{"compound": "low-density non-crystalline InGaZnO₄ (mass density 5.53 g/cm³)", "system": "In atom (neighbours O at 2.05, 2.08, 2.13, 2.20 and 2.26 Å; nearest metal Zn at 3.10 Å; 2.15 Å from the defect) at an O vacancy (charge +2; the missing O was bonded to 2 In, 1 Ga and 1 Zn; nearest metals Ga at 2.0 Å, Zn at 2.0 Å, In at 2.2 Å, In at 2.7 Å and In at 2.8 Å)", "method": "HSE06 on r2SCAN geometries", "remark": "such values missed their lab check, which had only other elements; a learned potential made the glass", "quadrupole coupling C_Q of ¹¹⁵In [MHz]": 290, "field-gradient asymmetry η": 0.78}
{"compound": "am-In₂O₃", "system": "In atom (bonded to 6 O; 3.65 Å from the defect) at an O vacancy holding two H (charge 0; as two H on metals; the missing O was bonded to 4 In; nearest metals In at 1.8 Å, In at 2.4 Å, In at 2.5 Å, In at 3.1 Å and In at 3.7 Å)", "method": "r²SCAN", "remark": "such values missed their lab check, which had only other elements; a learned potential made the glass", "quadrupole coupling C_Q of ¹¹⁵In [MHz]": 270, "field-gradient asymmetry η": 0.61}
{"compound": "non-crystalline In–Ga–Zn oxide with [In]:[Ga]:[Zn] = 2:1:1", "system": "In atom (with a share of the trapped electrons; neighbours O at 2.11, 2.17, 2.20 and 2.21 Å; nearest metal In at 2.86 Å; 3.76 Å from the defect) at an O vacancy holding one H (charge -1; as H on metal; the missing O was bonded to 1 In and 2 Ga; nearest metals Ga at 1.9 Å, In at 2.0 Å, Ga at 2.7 Å, Zn at 3.1 Å and Zn at 3.3 Å)", "method": "LAK on r2SCAN geometries", "remark": "such values missed their lab check, which had only other elements; a learned potential made the glass; it may ionize in a larger cell; metals trap two of the electrons, and in HSE06 such forms are almost never as stable as charge +1; the sign means little, as η is near 1", "quadrupole coupling C_Q of ¹¹⁵In [MHz]": 251, "field-gradient asymmetry η": 0.92}
{"compound": "non-crystalline In–Ga–Zn oxide with [In]:[Ga]:[Zn] = 3:1:1", "system": "In atom (bonded to 6 O; 3.61 Å from the defect) at interstitial H (charge -1; as a hydroxyl; nearest metals In at 2.5 Å, Zn at 2.7 Å, In at 2.7 Å, In at 2.8 Å and Zn at 3.1 Å)", "method": "LAK on r2SCAN geometries", "remark": "such values missed their lab check, which had only other elements; a learned potential made the glass; it may ionize in a larger cell; metals trap two of the electrons, and in HSE06 such forms are almost never as stable as charge +1", "quadrupole coupling C_Q of ¹¹⁵In [MHz]": -135}